First-principles data

DSH predicts that N_O (site 2 of 3) in orthorhombic zinc tantalate (ZnTa2O6) (#44) (substitution level 1/24) has a calculated HOMO-LUMO energy gap ΔE_HL of 2.679 eV, a total spin magnetic moment of the cell of 1 Bohr magnetons and a maximum local spin moment of 0.697 Bohr magnetons.

HSE06 gives the orthorhombic NiTi(001) surface (#62) (slab thickness = 10.1 Å) a calculated band gap of 0.00 eV. In the lab, bulk NiTi (austenite, Pm-3m) shows a band gap of 0 eV (metallic, no gap).

vdW-DF3-opt1 predicts that the monoclinic Ca2Pd2Au3(001) surface (#12) (slab thickness = 12.8 Å) has an E_vac − E_F of 4.67 eV.

HSE06 predicts that the rhombohedral Co2AgSn4(10-11) surface (#166) (slab thickness = 10.7 Å) (remark: doubtful: it includes the strain energy of another functional's geometry) has an E_surf of 1.01 J/m^2.

HISS gives Re_Si in beta-YDS (#12) (substitution level 1/6) (remark: doubtful) a calculated largest energy gap near the Fermi level of 3.124 eV.

r²SCAN gives the (010) surface of ZnSnPSb (Cc) (8.4 Å film) an E_surf of 0.61 J/m^2.

r²SCAN predicts that the hexagonal Co3Al(11-20) surface (#187) (slab thickness = 3.8 Å) (remark: doubtful: it includes the strain energy of another functional's geometry) has an E_surf of 2.17 J/m^2.

vdW-DF2 predicts that Rh_Zn⁰ in hexagonal La6RhZn2 (#189) (pure-element reservoirs, 27-atom supercell) (remark: doubtful: it includes the strain energy of another functional's geometry) has a ΔE_f of -0.88 eV.

HISS predicts that the rhombohedral BaPd2Au(11-20) surface (#166) (slab thickness = 4.6 Å) (remark: doubtful: it includes the strain energy of another functional's geometry) has an E_surf of 0.86 J/m^2.

HSE06+D3(BJ) gives monoclinic ordered Sb2Se1.25S0.25Te1.5 (#8) a calculated band gap of 0.50 eV.

r2SCAN+D3(BJ) predicts that a sheet of HfZrS2Te2 (C2/m) (3 layers) has an average DOS within approximately ±0.2 eV of the Fermi level of 0.110 states/eV per atom.

r²SCAN gives orthorhombic Zr3CoRh2Cu3Si6 (#22) a calculated band gap of 0.00 eV.

r²SCAN gives the hexagonal Na3Ba3As2Bi(10-10) surface (#189) (slab thickness = 7.1 Å) an EA of 1.77 eV.

optB88-vdW gives a neutral K interstitial in KCdSbCl6 (P312) (27-atom cell) (remark: doubtful) a total spin magnetic moment of the cell of 0.001 Bohr magnetons and a maximum local spin moment of 0.000 Bohr magnetons.

PET-OMat-S (machine-learned potential) gives Ni_Rh (next to 3 Cr and 9 Rh) in hexagonal CrRh3 (#187) (substitution level 1/27) an energy of substitution of 0.37 eV.

EV93 gives trigonal ScAl2Si2 (#164) an average DOS within approximately ±0.2 eV of the Fermi level of 0.360 states/eV per atom.

HSEsol predicts that the (100) surface of BaZnAlSi2 (I-4m2) (4.4 Å film) (remark: doubtful: it includes the strain energy of another functional's geometry) has an E_surf of 0.87 J/m^2.

HSE06 predicts that orthorhombic ordered Mg0.5Zn0.5Pb3S3Se (#44) has a calculated band gap of 0.64 eV.

GGA-PBEsol gives the trigonal SrCu2Se2(11-20) surface (#164) (slab thickness = 10.3 Å) an E_surf of 0.46 J/m^2.

AM05 predicts that trigonal NaCu4SeS3 (#156) has an average DOS within approximately ±0.4 eV of the Fermi level of 0.266 states/eV per atom.

r2SCAN+rVV10+SOC predicts that the orthorhombic YAgSe2(001) surface (#19) (slab thickness = 13.6 Å) has a valence band maximum below the vacuum level of 6.14 eV.

LDA predicts that orthorhombic Na4CuAgCl6 (#65) (remark: doubtful: it includes the strain energy of another functional's geometry) has an energy relative to the composition-weighted average of Na2AgCl3 and Na2CuCl3 in their I4/mmm forms of 0.647 meV atom⁻¹.

HSE06 gives the (10-10) surface of ScAuSn (P63mc) (15.7 Å film) an average DOS within approximately ±0.2 eV of the Fermi level of 0.264 states/eV per atom.

GGA-PBEsol gives a vanadium dopant on a Si site in cubic calcium metasilicate perovskite (#221) (substitution level 1/8) an energy of substitution of 1.18 eV.